formula & space group & system & method & electron work function [eV] \\
\hline
(110) HfCoSi surface & F$\bar{4}$3m & 4.1 Å thick film & r2SCAN+rVV10 & 3.61 \\
(100) PdPtSi$_{2}$ surface & Pmn2$_{1}$ & 3.6 Å thick film & GGA-PBE & 4.93 \\